{"compound": "MgSb2O6 (magnesium antimonate)", "space_group": "#136", "method": "r2SCAN+rVV10", "density [g/cm³]": 6.03, "energy above the convex hull of competing phases [meV per atom]": -138, "cohesive energy [eV per atom]": 4.75, "measured": "density = 5.7 g/cm³ (bystromite, natural mineral)"}